First-principles data

compound & symmetry & theory & net magnetization [μB/atom] \\
\hline
Pb$_2$BaAs$_2$ & R$\bar{3}$m & r²SCAN+rVV10 & 0.00 \\
Ir$_2$LaP & P6$_2$22 & r2SCAN meta-GGA & 0.00 \\